{"formula": "LuBiTe3(11-20)", "sg": "R3m, no. 160", "xc": "r²SCAN+rVV10", "specific surface energy [J m-2]": 0.71}
{"formula": "In4PbBi3(111)", "sg": "I4/mcm, no. 140", "xc": "r²SCAN+rVV10", "specific surface energy [J m-2]": 0.51}